DFT results

Calculations on TaNb5P6 in Amm2 (-3% biaxial strain in the (100) plane) with LDA yield a density of states within about 0.4 eV of the Fermi level of 0.282 states/eV per atom, an energy relative to the unstrained cell of 27.45 meV/atom and a mean in-plane stress, positive in tension of -9.858 GPa.
Calculations on Ca₃Mg in Cmcm (uniaxial [001] strain of +1.5%) with r²SCAN yield a volume of 38.3 Å³/atom.
With GGA-PBEsol, we obtain for Mg₃HgSSe₃ in Pm a hole mass (harmonic mean over directions) of 0.400 m_e and a median energy of the optical transitions of 5.452 eV.
With HSE06+D3, we obtain for C6H2B2Cl2S4 in P-1 (at 2 GPa) (remark: doubtful) a hole mass (harmonic mean over directions) of 0.845 m_e.
With r²SCAN, we obtain for Rb₂LaYO₄ in P2/m a hole mass (harmonic mean over directions) of 1.147 m_e, a shear modulus (Hill average) of 43.30 GPa, a Young's modulus (Hill average) of 109.8 GPa, a Poisson's ratio (Hill average) of 0.268 and a longitudinal speed of sound in a polycrystal of 5.119 km/s.
Calculations on CuAg₇ in Fm-3m ((100) in-plane biaxial strain of +1%) with EAM (force field) yield an energy relative to the unstrained cell of 1.585 meV/atom and a mean in-plane stress, positive in tension of 1.535 GPa.
With HISS, we obtain for Ag₅Al₃ in P3m1 (remark: doubtful) a density of states within about 0.2 eV of the Fermi level of 0.203 states/eV per atom.
With GGA-PBEsol, we obtain for Al4ZrGeS10 in Amm2 (+1% biaxial strain in the (100) plane) (remark: doubtful) an electron effective mass of 0.39 m_e.
Calculations on Hf2Zr3N4 in P-3m1 with GGA-PBEsol yield a volume of 12.9 Å³/atom.
With SevenNet-l3i5 (machine-learned potential), we obtain for ZnRhF6 in R-3 a volume of 12.9 Å³/atom.
Calculations on TaW2C in Cmmm with r²SCAN yield a volume of 14.2 Å³/atom.
Calculations on Ca₂BiSbO₆ in R-3 with GGA-PBEsol yield a calculated smallest direct gap of 2.878 eV.
Calculations on BaGa₂Se₂Te₂ in Cccm with r²SCAN yield a bulk modulus of 26 GPa.
Calculations on Fe3GaC2 in P63/mmc with GAM yield a volume of 9.9 Å³/atom.
With r²SCAN, we obtain for Mg₆Pd₂AlGa in Pmm2 (uniaxial [010] strain of +0.5%) a volume of 19.1 Å³/atom.
Calculations on MgMn₄Se₂Te₃ in I-4m2 (treated as non-magnetic) with r²SCAN yield a lattice constant a of 3.978 Å, a lattice constant c of 28.92 Å, a density of 5.695 g/cm³ and a mean distance to the nearest neighbour of 2.405 Å.
Calculations on Hf₂RhHg₃ in P4mm with LDA yield a reflectance at 589 nm of 53.27 %, a refractive index at 589 nm of 3.574, an extinction coefficient at 589 nm of 3.110, a refractive index at 193 nm of 1.174 and an extinction coefficient at 193 nm of 1.944.
With SevenNet-l3i5 (machine-learned potential), we obtain for zinc metastannate in R32 (remark: without LO-TO splitting) a highest zone-center phonon of 621 cm-1.
With r²SCAN, we obtain for Be₂Zn₅Se₂Te₅ in R3m a hole mass (harmonic mean over directions) of 0.323 m_e.
With PET-MAD-S 1.6 (machine-learned potential), we obtain for vanadium digermanide in Pnma a volume of 15.1 Å³/atom.
Calculations on TiNi₄Al₅ in P4/mmm ((001) in-plane biaxial strain of -1%) with r²SCAN yield a strain normal to the (001) plane of 1.052 %.
With PET-OMat-S (machine-learned potential), we obtain for Ni₅GaP in P4/mmm (ε_biax = +1.6% in the (100) plane, all other strains zero) an energy relative to the unstrained cell of 7.160 meV/atom and a mean in-plane stress, positive in tension of 5.892 GPa.
With BEEF-vdW, we obtain for WMo₂TiSe₈ in P3m1 (uniaxial [11-20] strain of +1.2%) a volume of 22.9 Å³/atom.
With GGA-PBEsol, we obtain for K₂NaGeOF₅ in I4mm a hole mass (harmonic mean over directions) of 2.473 m_e.
Calculations on Fe₆GaGe in P4/mmm with WC yield a density of states within about 0.2 eV of the Fermi level of 0.482 states/eV per atom, a spin polarisation near the Fermi level of -64.82 % and a largest spin moment on one atom of 2.336 μB.
With HSE, we obtain for Mg₂SnSiN₄ in Ama2 a volume of 12.1 Å³/atom.
With r²SCAN+D3(BJ), we obtain for ZrSnPtS₆ in P3m1 ((0001) in-plane biaxial strain of +1%) an electron effective mass of 0.60 m_e.
Calculations on MgLa₂TiO₆ in R-3 (constrained to the MgLa₂SnO₆ lattice) with r²SCAN yield a calculated band gap of 3.60 eV.
Calculations on hcp aluminum with GGA-PBEsol yield a lattice constant a of 2.841 Å, a lattice constant c of 4.670 Å, a density of 2.744 g/cm³ and a mean distance to the nearest neighbour of 2.841 Å. In experiments on Al (Fm-3m), the density is 2.6989 g/cm³ (99.996% pure).
Calculations on CdCoF₅ in Immm (ferromagnetic (001) planes stacked antiferromagnetically) with HSE yield a density of 4.384 g/cm³ and a mean distance to the nearest neighbour of 1.931 Å.
Calculations on Cd₂SnO₃ in P-3m1 with optPBE-vdW yield a volume of 14.8 Å³/atom.
With TPSS, we obtain for Fe₄CoRh in F-43m (remark: doubtful: it includes the strain energy of another functional's geometry) a formation energy of 0.17 eV/atom.